Computed values

DFT (LDA) gives the (001) surface of CaNi4Si6 (I-42m) (12.6 Å film) (remark: doubtful: it includes the strain energy of another functional's geometry) a surface energy of 1.4 J/m2. DFT (PBEsol) gives the (11-20) surface of GaCuTe2 (P3m1) (4.2 Å film) a surface energy of 0.3 J/m2. DFT (r2SCAN) predicts that the (10-10) surface of PdNbSi (P-62m) (3.7 Å film) has a surface energy of 2.1 J/m2. DFT (PBEsol) gives the (11-20) surface of CuNiSr2P2 (P-6m2) (7.9 Å film) a surface energy of 1.1 J/m2. HISS gives the (110) surface of AlAg2Y (Fm-3m) (4.8 Å film) (remark: doubtful: it includes the strain energy of another functional's geometry) a surface energy of 1.1 J/m2. PET-OMat-S (machine-learned potential) predicts that the (11-20) surface of SrPdSb (P-6m2) (11.3 Å film) has a surface energy of 0.8 J/m2. vdW-DF3-opt2 predicts that the (100) surface of Mo3W2V3 (Immm) (6.1 Å film) (remark: doubtful: it includes the strain energy of another functional's geometry) has a surface energy of 3.6 J/m2. r2SCAN+SOC gives the (001) surface of LiYF4 (I41/a) (5.3 Å film) a surface energy of 0.8 J/m2. DFT (LDA) gives the (110) surface of AgHS (Ama2) (4.3 Å film) (remark: doubtful: it includes the strain energy of another functional's geometry) a surface energy of 0.3 J/m2. hybrid DFT (HSE06) gives the (10-10) surface of ordered Pb2CdSe2.5Te0.5 (P-3m1) (11.0 Å film) a surface energy of 0.3 J/m2. DFT (PBEsol) gives the (100) surface of Fr2PoCl4Br2 (I4/mmm) (7.7 Å film) a surface energy of 0.1 J/m2. r2SCAN+SOC predicts that the (11-20) surface of La2Rh (R-3m) (4.2 Å film) (remark: doubtful: it includes the strain energy of another functional's geometry) has a surface energy of 1.0 J/m2. PET-OMat-S (machine-learned potential) predicts that the (11-20) surface of CoFe4Mn2 (R3m) (4.9 Å film) has a surface energy of 2.6 J/m2. DFT (PBEsol) gives the (11-20) surface of Nb3TiCN3 (R3m) (4.6 Å film) a surface energy of 2.9 J/m2. r2SCAN+rVV10 gives the (100) surface of MoCo3 (Pmmn) (6.0 Å film) (remark: doubtful: it includes the strain energy of another functional's geometry) a surface energy of 3.0 J/m2. PET-MAD-S 1.6 (machine-learned potential) predicts that the (100) surface of ordered Mg0.5Hg0.5Te (Pmn21) (11.5 Å film) has a surface energy of 0.3 J/m2. DFT (PBEsol) predicts that the (001) surface of BaTeS3 (Pnma) (11.0 Å film) has a surface energy of 0.3 J/m2. DFT (r2SCAN) gives the (010) surface of Fe4Ni5 (Immm) (4.4 Å film) (remark: doubtful: a label or description may not fit the structure that was computed) a surface energy of 2.6 J/m2. DFT (PBEsol) gives the (11-20) surface of ordered NbW0.5Mo0.5C2 (P3m1) (4.4 Å film) a surface energy of 3.3 J/m2. DFT (PBEsol) gives the (11-20) surface of Al2ScYN4 (R3m) (4.7 Å film) (remark: doubtful: the cell isn't fully relaxed) a surface energy of 2.4 J/m2. MACE-MPA-0 (machine-learned potential) gives the (001) surface of Sr2O5I (C2) (5.6 Å film) a surface energy of 0.5 J/m2. r2SCAN+rVV10 predicts that the (010) surface of Ni5Pt6Si (Cmmm) (17.3 Å film) has a surface energy of 2.6 J/m2. hybrid DFT (HSE06) predicts that the (100) surface of CuSr2Ge2O7 (P-421m) (4.1 Å film) has a surface energy of 0.9 J/m2. DFT (r2SCAN) predicts that the (010) surface of ordered CdS0.2Te0.8 (Cm) (4.5 Å film) has a surface energy of 0.2 J/m2. SevenNet-l3i5 (machine-learned potential) gives the (010) surface of Ag2Cu3In (Cm) (6.1 Å film) a surface energy of 0.9 J/m2. DFT (PBEsol) predicts that the (010) surface of PdPtTeSe3 (Pc) (12.0 Å film) has a surface energy of 0.7 J/m2. DFT (LDA) gives the (100) surface of Ga2Ni2Ca (I4/mmm) (8.1 Å film) (remark: doubtful: it includes the strain energy of another functional's geometry) a surface energy of 1.4 J/m2. DFT (PBEsol) gives the (110) surface of Ga2Ta3Zr (Fmm2) (8.9 Å film) a surface energy of 2.4 J/m2. EAM (force field) gives the (010) surface of PdPt4Zr (Cmcm) (17.8 Å film) a surface energy of 1.8 J/m2. GAM gives the (10-10) surface of Au2U (P6/mmm) (12.4 Å film) (remark: not the ground state; doubtful: it includes the strain energy of another functional's geometry) a surface energy of 0.7 J/m2. DFT (r2SCAN) gives the (010) surface of AlAg2 (P21/m) (10.4 Å film) a surface energy of 1.0 J/m2. hybrid DFT (HSE06) predicts that the (110) surface of La5Ag4Cu (P4/mmm) (10.4 Å film) (remark: doubtful: it includes the strain energy of another functional's geometry) has a surface energy of 0.8 J/m2.